First-principles data

formula; space group; theory; result
YAgI₄O₁₂; Cc; r2SCAN+rVV10; "average Bader volume of Ag 17.9 Å3; average Bader volume of Y 12.3 Å3; average Bader volume of I 16.1 Å3; average Bader volume of O 14.5 Å3"
K₃VP₂O₈; P-3m1; r2SCAN+U; "average Bader volume of K 18.1 Å3; average Bader volume of V 8.0 Å3; average Bader volume of P 2.7 Å3; average Bader volume of O 15.1 Å3"
NaTl3Th2Se6; C2/m; r2SCAN+rVV10; "average Bader volume of Na 9.8 Å3; average Bader volume of Tl 31.5 Å3; average Bader volume of Th 22.4 Å3; average Bader volume of Se 36.0 Å3"
CoMgP₄O₁₂; C2/c; r2SCAN+U; "average Bader volume of Mg 4.7 Å3; average Bader volume of Co 9.1 Å3; average Bader volume of P 2.8 Å3; average Bader volume of O 15.6 Å3"